Computed values

| compound | method | length of the newly formed V–H bond in the first product [Å] | Mayer bond index for the V-H bond formed in the first product | Hirshfeld charge of V in the first product [e] | r(Al–N) for the bond formed in the second product [Å] | Al–N Mayer bond order in the second product (new bond) | q(Al) (Hirshfeld, second product) [e] |
|---|---|---|---|---|---|---|---|
| gas-phase metathesis reaction V(N(CH3)2)4 + AlH3 ⟶ VH(N(CH3)2)3 + AlH2(N(CH3)2) | ωB97X-D3(BJ) | 1.66 | 0.94 | 0.36 | 1.77 | 1.20 | 0.49 |